Computed values

HBr/α-cristobalite SiO₂(101) with 4.9 F nm⁻² (coverage 0.61 per nm², intact) was studied in r²SCAN+rVV10 (remark: not checked against measurements), where its adsorption energy (negative if bound) equals -0.24 eV.

Within ωB97M-V//r²SCAN+rVV10, Sb(NMe2)3 adsorbed on hydroxylated α-Al2O3(0001), with 15.3 bridging OH per nm² (coverage 0.73 per nm², intact) (remark: not checked against measurements) is found to have an adsorption energy (negative if bound) of -0.96 eV.

MeNH2 adsorbed on Ru(0001), with a full layer of H in fcc hollows (coverage 0.99 per nm², intact) was studied in rev-vdW-DF2 (remark: not checked against measurements), where its adsorption energy (negative if bound) equals -0.53 eV.

atomic Cl adsorbed on Ni/Si-terminated NiSi(111) precovered with 6.9 Cl per nm² (1.16 nm² cell) was studied in r²SCAN+rVV10//rev-vdW-DF2 (remark: the same calculation in rev-vdW-DF2 missed its lab check on clean surfaces; the layer rearranges into a higher form than its reference, and a lower one may exist), where its adsorption energy E_ads (negative = bound) equals -3.09 eV and its shift in adsorption energy vs. the clean surface (positive if weaker) equals 0.89 eV.

Si(100)-(2×1) with one H on each dimer atom and adsorbed CF₂ (coverage 0.85 per nm², intact) was studied in r²SCAN+rVV10 (remark: not checked against measurements; at best metastable, as a reacted form is lower in r2SCAN+rVV10), where its adsorption energy (negative if bound) equals -0.20 eV.

Within r²SCAN+rVV10, SO2 adsorbed on Si0.5Ge0.5(100)-(2×1), with one H on each dimer atom (coverage 0.82 per nm², intact) (remark: not checked against measurements; one random arrangement of the alloy) is found to have an adsorption energy (negative if bound) of -0.27 eV.

InMe3 adsorbed on bare hexagonal La2O3(0001) (coverage 0.83 per nm², intact) was studied in HSE06-D3//r²SCAN+rVV10 (remark: not checked against measurements), where its adsorption energy (negative if bound) equals -1.95 eV.

SiClI3 adsorbed on Si-terminated hexagonal MoSi2(10-11) was studied in optB88-vdW//rev-vdW-DF2 (remark: the same calculation in rev-vdW-DF2 missed its lab check), where its adsorption energy E_ads (negative = bound) equals -0.85 eV and its formation energy (gas-phase reference states: HCl, SiH₄, HI, H₂) equals -3.68 eV.